short-circuited Pt(111)/wurtzite Al$_{0.67}$Sc$_{0.33}$N(0001)/Pt(111) capacitor, 8 cation planes thick, ordered alloy with zigzag chains of the rarer cation, fcc Pt strained to fit the film, single domain, with 1/3 O added for each outermost cation at its top interface, polarized toward the top interface, at the interface that the polarization points toward | r2SCAN+rVV10 (remark: not checked against measurements; an interface reacted) | areal density of contacts from the film's N to the electrode's Pt 10.9 per nm² | shortest length of contacts from the film's N to the electrode's Pt 1.98 Å | mean length of contacts from the film's N to the electrode's Pt 1.99 Å | areal density of contacts from the film's Al to the electrode's Pt 3.6 per nm² | shortest length of contacts from the film's Al to the electrode's Pt 2.45 Å | mean length of contacts from the film's Al to the electrode's Pt 2.45 Å